Simulation summary

According to RPBE on rescaled r²SCAN geometries, a freestanding 1.24-nm-thick (010)-oriented thin film of titanium disilicide (Fddd, orthorhombic) (with a the shortest axis and c the longest, 18 atomic layers, both faces Si-terminated and cut 0.72 Å above the next Ti layer, with 4.9 H atoms/nm² adsorbed in an ordered layer on the top face) (remark: not checked against measurements) has a hydrogen adsorption energy ΔE_ads per adatom (referenced to ½ H2, negative if favorable, without zero-point correction) of -0.24 eV.
At the PBEsol on rescaled r²SCAN geometries level, a free-standing 0.76 nm thick (111) film of CoSi (P213) (12 atomic layers, unlike faces with the top one Co-terminated and cut 0.71 Å above the next Si layer, with 3 H atoms/nm² adsorbed in an ordered layer on the top face) (remark: not checked against measurements) shows a hydrogen adsorption energy ΔE_ads per adatom (referenced to ½ H2, negative if favorable, without zero-point correction) of -0.85 eV.